Calculated properties

bismuth gallium oxide Bi₁₅GaO₂₄ (P1)
functional: r2SCANh
theoretical E_gap: 3.29 eV

gadolinium bismuth oxide Gd₃Bi₂O₈ (Cm)
functional: r²SCAN
theoretical minimum direct energy gap: 0.26 eV

PdAs2 (Pnnm)
functional: r²SCAN
elastic shear modulus: 52 GPa
Young modulus: 136 GPa

magnesium beryllium telluride MgBeTe₂ (I4̄2d)
functional: PBE0
atomic volume: 27.5 Å³ per atom